| formula | symmetry | case | method | remark | result |
|---|---|---|---|---|---|
| CaFeNiSi2 | I-4m2 | (100) surface, 7.7 Å film | r2SCAN | - | density of states within about 0.2 eV of the Fermi level 0.524 states/eV per atom; spin polarisation near the Fermi level -3.39 %; largest spin moment on one atom 2.483 μB |
| AsRhTe | No. 14 | (010) facet, 12.3 Å thick | PBEsol | - | density of states within about 0.2 eV of the Fermi level 0.341 states/eV per atom |
| In2TaTi3 | No. 164 | (10-10) facet, 12.1 Å thick | PBEsol | - | density of states within about 0.2 eV of the Fermi level 1.033 states/eV per atom |
| YAuIn | P-62m | (10-10) surface, 13.2 Å film | LDA | - | density of states within about 0.2 eV of the Fermi level 0.674 states/eV per atom |
| S2Se2TiZr | No. 10 | nanosheet, layer number N = 1 | LDA | - | density of states within about 0.2 eV of the Fermi level 0.137 states/eV per atom |
| Mo5NbW4 | No. 123 | (101) facet, 9.3 Å thick | mTASK | - | density of states within about 0.2 eV of the Fermi level 0.681 states/eV per atom |
| BaRhZn2 | No. 160 | (11-20) facet, 8.7 Å thick | SG4 | - | density of states within about 0.2 eV of the Fermi level 0.483 states/eV per atom |
| Al4Ni3Rh | No. 123 | (110) facet, 8.2 Å thick | r2SCAN | - | density of states within about 0.2 eV of the Fermi level 0.512 states/eV per atom |
| AgC2Nb4Sn | No. 187 | (11-20) facet, 4.8 Å thick | HISS | - | density of states within about 0.2 eV of the Fermi level 0.461 states/eV per atom |
| FeGa3Ge2La3 | No. 189 | (10-10) facet, 12.3 Å thick | HSE06 | doubtful | density of states within about 0.2 eV of the Fermi level 0.147 states/eV per atom |
| Au2Sn | No. 139 | (001) facet, 12.7 Å thick | LDA | - | density of states within about 0.2 eV of the Fermi level 0.368 states/eV per atom |
| Cu7Zn2 | - | (10-10)-oriented film, ≈12 Å thick, Cu → Au substitution at the outermost Cu sites | PBEsol | - | density of states within about 0.2 eV of the Fermi level 0.356 states/eV per atom |
| InPd | - | (001)-oriented film, with a thickness of about 10 Å | HSE06 | - | density of states within about 0.2 eV of the Fermi level 0.267 states/eV per atom |
| CaAu4Cd2 | I4/mmm | - | HSE06 | - | density of states within about 0.2 eV of the Fermi level 0.237 states/eV per atom |
| Au5CuSn4 | No. 79 | - | BLYP | - | density of states within about 0.2 eV of the Fermi level 0.416 states/eV per atom |
| BaGaNiPd | No. 160 | (11-20) facet, 4.3 Å thick | HSE06 | doubtful | density of states within about 0.2 eV of the Fermi level 0.543 states/eV per atom |
| Y3FeAg | P21/m | (010) surface, 7.6 Å film | SG4 | - | density of states within about 0.2 eV of the Fermi level 1.153 states/eV per atom |
| GaNiPt4 | No. 65 | - | r2SCAN | - | density of states within about 0.2 eV of the Fermi level 0.588 states/eV per atom; spin polarisation near the Fermi level -27.12 %; largest spin moment on one atom 0.897 μB |
| Pt5NiGeSi2 | Amm2 | (010) surface, 17.3 Å film | HSE06 | - | density of states within about 0.2 eV of the Fermi level 0.149 states/eV per atom |
| YPdAuIn | F-43m | (110) surface, 4.8 Å film | vdW-DF3-opt2 | doubtful | density of states within about 0.2 eV of the Fermi level 0.642 states/eV per atom |
| Ca2GaPd2 | No. 15 | (100) facet, 9.5 Å thick | rev-vdW-DF2 | - | density of states within about 0.2 eV of the Fermi level 0.492 states/eV per atom |
| Nb2WCrC2 | P4mm | (110) surface, 11.1 Å film | BLYP | - | density of states within about 0.2 eV of the Fermi level 0.663 states/eV per atom |
| HfTi4C5 | C2/m | - | rev-vdW-DF2 | - | density of states within about 0.2 eV of the Fermi level 0.149 states/eV per atom |
| LiNi2Si | No. 225 | (110) facet, 5.8 Å thick | optB88-vdW | - | density of states within about 0.2 eV of the Fermi level 0.517 states/eV per atom |